rev-vdW-DF2 gives HfF4 adsorbed on the bare (110) facet of W (intact molecule, surface coverage 0.88 nm^-2) a shortest bond from adsorbate Hf to surface W of 2.79 angstrom.
rev-vdW-DF2//r2SCAN+rVV10 gives N2O adsorbed at the fluorinated (-111) face of monoclinic HfO2, 18.3 F per square nanometre (intact molecule, surface coverage 0.76 nm^-2) (remark: not checked against measurements; the surface is metastable, as it has a lower form) an adsorption energy E_ads (negative = exothermic) of -0.21 eV.
rev-vdW-DF2 gives decomposition of adsorbed CH3C(C)(CH3)NH2 to adsorbed CH3C(C)CH3 and adsorbed NH2 on the Mo(110) surface (remark: this method missed its lab check) an activation barrier relative to the adsorbed reactant of 0.64 eV.
optB88-vdW//rev-vdW-DF2 predicts that the reaction CoCl2(g) + CH3OH(g) → Co(s) + HCHO(g) + 2 HCl(g) (remark: this method missed its lab check, putting depositions too far uphill) has a reaction energy (electronic) of -0.17 eV, a reaction free energy at 200 °C with each gas at 1 bar of -0.86 eV, a reaction free energy at 300 °C with each gas at 1 bar of -0.95 eV and a reaction free energy at 400 °C with each gas at 1 bar of -1.04 eV.